Calculations on a neutral C-on-Si antisite in SiC [No. 119] (+1% biaxial strain in the (001) plane, 32-atom supercell) with DFT (PBEsol) yield an average displacement of first-nearest-neighbor atoms away from the defect site of -0.221 Å and a maximum host-atom displacement of 0.221 Å.

With PBE+D3(BJ), we obtain for a neutral Se vacancy (site 1 of 3) in Pt2SSe3 [P3m1] (24-atom cell) an average displacement of first-nearest-neighbor atoms away from the defect site of -0.011 Å and a maximum host-atom displacement of 0.072 Å.